First-principles data

crystal & space group & system & functional & specific surface energy [J/m^2] \\
\hline
Ga$_{2}$SiSe & Pna2$_{1}$, orthorhombic & (210)-oriented surface & r2SCAN meta-GGA & 0.7 \\